- NbWSe4 in P-6m2: PBE+D3(BJ) lowest ω_opt(Γ) (< 0 if imaginary) 25.30 cm-1
- Mo1 Se2, 2D sheet, +0.5% biaxial strain in its plane: PBE lowest ω_opt(Γ) (< 0 if imaginary) 161.6 cm-1
- B2 CoFe in Pm-3m, -1% uniaxial strain along [110]: CHGNet 0.3.0 (machine-learned potential) lowest ω_opt(Γ) (< 0 if imaginary) 155.3 cm-1
- Al1 K2 La1 Te4 in C2/m: PBE lowest ω_opt(Γ) (< 0 if imaginary) 40.91 cm-1
- Co3 Ir1 Ru2 Ta2 in C2/m: MACE-MPA-0 (machine-learned potential) lowest ω_opt(Γ) (< 0 if imaginary) 44.31 cm-1
- ordered Cd0.5Zn0.5Se in P-4m2: PBEsol lowest ω_opt(Γ) (< 0 if imaginary) 51.78 cm-1
- N1 S1 Zr2 in R-3m: SevenNet-0 (machine-learned potential) lowest ω_opt(Γ) (< 0 if imaginary) 106.5 cm-1
- Al10 Cu1 Ta1 in R-3: EAM (force field) lowest ω_opt(Γ) (< 0 if imaginary) 45.59 cm-1
- PbCdSeTe in R3m: PBEsol lowest ω_opt(Γ) (< 0 if imaginary) 60.08 cm-1
- In1 Li2 O4 Sc1 in P-3m1: MACE-MPA-0 (machine-learned potential) lowest ω_opt(Γ) (< 0 if imaginary) -132.3 cm-1
- cryolite-type Na3ScCl6, -0.8% biaxial strain in the (001) plane: PBE lowest ω_opt(Γ) (< 0 if imaginary) 32.55 cm-1, direction-averaged optical dielectric constant 2.877
- ordered W0.5Mo0.5Se2 in P-6m2, -1% biaxial strain in the (0001) plane: GFN1-xTB (tight binding) (remark: doubtful: it relaxed to a cell whose proportions differ from the given one's by over 8%) lowest ω_opt(Γ) (< 0 if imaginary) 21.32 cm-1
- B2 RuAl in Pm-3m, +2.4% uniaxial strain along [110], other dimensions held: PET-MAD-S 1.6 (machine-learned potential) lowest ω_opt(Γ) (< 0 if imaginary) 289.1 cm-1
- SnSiO4 in Cmmm, +6.75% shear strain between [100] and [010]: PET-OMat-S (machine-learned potential) lowest ω_opt(Γ) (< 0 if imaginary) 158.1 cm-1
- Cu1 Pd2 Sn1 in P21/m: PET-MAD-S 1.6 (machine-learned potential) lowest ω_opt(Γ) (< 0 if imaginary) 50.79 cm-1
- Ca2LaIrO6 in R-3: MACE-MPA-0 (machine-learned potential) lowest ω_opt(Γ) (< 0 if imaginary) 120.3 cm-1